DFT results

Q: What does r²SCAN give for hafnium mononitride (HfN) [Fm-3m] (in shear on (111) along [11-2], other stresses relaxed) (remark: not checked against measurements; approximate; only a few wavevectors were tested)?
A: The true stress at the first instability (by a soft phonon) is 37.3 GPa and the engineering shear strain at the first instability is 24.6 %.

Q: What does r²SCAN give for aluminum nitride (AlN) [F-43m] (in shear on (111) along [-1-12], other stresses relaxed) (remark: not checked against measurements; approximate; only a few wavevectors were tested)?
A: The true stress at the first instability (an elastic one) is 23.7 GPa and the engineering shear strain at the first instability is 18.6 %.

Q: What does r²SCAN give for beryllia (BeO) [P6<sub>3</sub>mc] (wurtzite structure, in tension along [2-1-10], other stresses relaxed) (remark: not checked against measurements; approximate; only a few wavevectors were tested)?
A: The true stress at the first instability (an elastic one) is 43.8 GPa and the engineering tensile strain at the first instability is 20.1 %.

Q: What does r²SCAN give for tantalum trialuminide (TaAl<sub>3</sub>) [I4/mmm] (D022 structure, in uniaxial strain normal to (001), lateral lattice held) (remark: not checked against measurements; approximate; only a few wavevectors were tested)?
A: The true stress at the first instability (by a soft phonon) is 29.2 GPa and the engineering tensile strain at the first instability is 15.6 %.